At the PBEsol ΔSCF on r2SCAN+rVV10 geometries level, a C atom (bonded to 3 H and Al) of intact adsorbed AlMe2Cl on bare m-ZrO<sub>2</sub>(-111) surface (coverage 0.75 × 10¹⁴ cm⁻²) (remark: not checked against measurements) shows a ΔE<sub>B</sub>(C 1s) relative to gaseous Me2AlCl (reference C bound to 3 H and Al) of -1.59 eV.

At the r2SCAN level, Hf on Si's site near Si on Co's site in CoSi2 [Fm-3m] (remark: not checked against measurements) shows a formation energy relative to that of off-center Hf on Co's site of -0.51 eV.